Computed values

NiSi (Pnma), MnP-type structure, axes b < a < c, in uniaxial strain normal to (100), lateral lattice held by r²SCAN (remark: not checked against measurements; not well converged with the k-mesh, so an early peak may not be real) => theoretical strength σth without Poisson contraction (uniaxial strain, first Cauchy stress peak) 28.9 GPa, engineering tensile strain at peak stress 21 %, ideal strength normalized by the longitudinal modulus 0.093
MgO (Fm3̄m), Sb dopant on a Mg site, charge state +1, free-carrier scattering neglected by HSE06 (partly with r²SCAN force constants) + T-matrix and Boltzmann transport (remark: the same calculation in r2SCAN missed its lab check on dopants that give free carriers; the defect's scattering is probably a little low) => kL (300 K, defect conc. 1e17 cm⁻³) 54.8 W/m·K, phonon heat conductivity for 1 × 10¹⁸ defects per cubic centimetre at 300 K 54.4 W/m·K, 300 K lattice thermal conductivity at a defect density of 1E19 cm-3 51.1 W/m·K, κph (T = 300 K, N_def = 1 × 10²⁰ cm⁻³) 36.3 W/m·K, lattice thermal conductivity (LTC) with 1 × 10^21 defects/cm^3 at T = 300 K 15.0 W/m·K
β-Si3N4(0001) with 6.0 NH2 and 6.0 NH per nm², etch step (*N)2(*NH)SiF + H2O(g) → (*N)2SiF(OH)···*NH2 (H2O adding across the Si-N back bond (to *NH); biaxially strained by -2%), 1.44 nm² cell by r²SCAN+rVV10 => out-of-plane dipole change per cell with the reaction products still adsorbed (relative to the surface before reaction, positive outwards) 0.05 e Å
theta-Al2O3 (C2/m), N on O's site next to a vacancy of Al, in its lowest form at each charge by r²SCAN (remark: not checked against measurements) => (1+/0) charge transition level above the VBM 1.69 eV, pressure coefficient of ε(+1/0) − EV 6 meV/GPa, rate of change with pressure of EC − ET for the (+1/0) level 39 meV/GPa